In$_{4}$Ir$_{2}$Y$_{3}$ (P$\bar{6}$, no. 174)
functional: HSE
formation energy: -0.79 eV per atom

ZrHfN$_{2}$ (P$\bar{6}$m2, no. 187)
functional: GGA-PBEsol
formation energy: -1.87 eV per atom

Ga$_{2}$Ru$_{4}$Sc$_{3}$Hf$_{3}$ (I4/mmm, no. 139)
functional: GGA-PBEsol
formation energy: -0.67 eV per atom

TiKS$_{2}$ (R3m, no. 160)
functional: PET-OMAD-S (machine-learned potential)
formation energy: -1.42 eV per atom